IrNiGe2 in No. 31, +1% biaxial strain in the (001) plane
functional: revPBE
remark: doubtful
near-Fermi-level density of states (DOS, window half-width ≈ 0.2 eV): 0.204 states/eV per atom

LuLaRu6Si4 in P6/mmm, -3% biaxial strain in the (0001) plane
functional: DFT-PBE
near-Fermi-level density of states (DOS, window half-width ≈ 0.4 eV): 0.842 states/eV per atom

Tl2NiF5 in Cmcm
functional: PBE+U
net magnetic moment μ: 0.00 Bohr magnetons per atom

In2GaSb3N6 in No. 8
functional: DFT-PBEsol
calculated electronic band gap: 0.73 eV

BaSrZr2O6 in No. 123
functional: DFT-PBE
me*: 0.49 mₑ

CuGe3Te4 in No. 65
functional: DFT-PBE
near-Fermi-level density of states (DOS, window half-width ≈ 0.2 eV): 0.437 states/eV per atom

Pb6CdZnSe8 in No. 10, +1.5% biaxial strain in the (001) plane
functional: PET-OMAD-S (machine-learned potential)
V/N: 26.5 Å^3/atom

Ge2Ga2Te5 in No. 164, -2.4% biaxial strain in the (0001) plane
functional: rVV10
average in-plane stress (σxx + σyy)/2 (tensile > 0): -1.889 GPa

BaLiTeF in No. 129
functional: DFT (r2SCAN)
remark: doubtful: it includes the strain energy of another functional's geometry
ΔHf: -2.56 eV per atom

Ge2BC2 in No. 139
functional: SevenNet-l3i5 (machine-learned potential)
ΔHf: 0.82 eV per atom

ZrTi6N7 in No. 166, at 20 GPa
functional: r2SCAN+rVV10
V/N: 9.3 Å^3/atom

TaWMoN3 in No. 146, +1.5% biaxial strain in the (0001) plane
functional: DFT (r2SCAN)
V/N: 10.6 Å^3/atom

RuPd in No. 221
functional: revTPSS
remark: doubtful: it includes the strain energy of another functional's geometry
total energy with respect to the P4/mmm structure: 255.8 meV per atom

W2TiGeSi5 in No. 107, +3% biaxial strain in the (001) plane
functional: PET-MAD-S 1.6 (machine-learned potential)
strain energy: 27.75 meV per atom
average in-plane stress (σxx + σyy)/2 (tensile > 0): 10.23 GPa

1T-tungsten ditelluride
functional: DFT (r2SCAN)
remark: doubtful: it includes the strain energy of another functional's geometry
E − E_2H: 209.0 meV per atom

Cd3ZnBr8, sheet
functional: AM05
ionization energy: 6.91 eV